Li2UTi2Se6 (C2/m) by HSE -> calculated band gap 1.02 eV
Cu3MgFe4O12 (Im-3) by r2SCAN+U -> magnitude of e²qQ/h at the O site 6.28 MHz, highest-frequency O NQR line 1.84 MHz
ordered SrSn0.5Ge0.5 (P2_1/m) by r²SCAN -> mean interband ε″ (800–2500 nm) 6.2
V3WIr4 (Cmmm) by r²SCAN -> spectral reflectance R(λ) at 450 nm 63 %, spectral reflectance R(λ) at 550 nm 61 %, spectral reflectance R(λ) at 633 nm 59 %, spectral reflectance R(λ) at 650 nm 58 %
Zr2TiNi4P4 (Pm) by r²SCAN -> plasma frequency ωp 1.07 eV, rms Fermi velocity ⟨v_F²⟩^(1/2) 1.84 ×10⁵ m/s, resistivity–mean free path product (ρλ) 87.7 ×10⁻¹⁶ Ω m², plasma frequency along the direction where it is lowest 0.91 eV, plasma frequency along the direction where it is highest 1.19 eV, resistivity–mean free path product along the best axis 76.3 ×10⁻¹⁶ Ω m²
Mg2NiO3 (C2/m) by r2SCAN+U -> Pugh's ductility index (B/G) 1.44, longitudinal elastic wave velocity (vl) 8.66 km/s, S-wave velocity VS 5.21 km/s, Debye-averaged speed of sound 5.76 km/s, θD 817 K, minimal lattice thermal conductivity (k_min) 2.4 W m-1 K-1
KAm(SO4)2 (P-1) by r²SCAN -> absolute local spin moment on Am including SOC 5.34 μ_B, net μ_spin (SOC) 5.83 μB per formula unit
lithium manganese phosphate (Cmcm) by r2SCAN+U -> stiffness coefficient c44 53.5 GPa, stiffness coefficient c55 49.3 GPa, stiffness coefficient c66 39.5 GPa
RbSiHSe3 (C2/m) by r2SCAN+rVV10 -> rubidium electric field gradient (Vzz) 1.85 ×10²¹ V/m², EFG asymmetry (Rb) 0.85, magnitude of e²qQ/h at the Rb site 5.97 MHz, highest-frequency Rb NQR line 3.33 MHz, silicon electric field gradient (Vzz) -2.11 ×10²¹ V/m², EFG asymmetry (Si) 0.71
Cs3HgMn2Cl9 (R-3m) by r2SCAN+U+rVV10 -> average volume per atom 28.1 Å3/atom
Ca7Au3 (P63mc) by r²SCAN -> Ca 3d partial density of states at the Fermi level per eV per Ca atom 0.50, Au 5d partial density of states at the Fermi level per eV per Au atom 0.034
Ac2NCl3 (Ibam) by r2SCAN+rVV10 -> incompressibility 41 GPa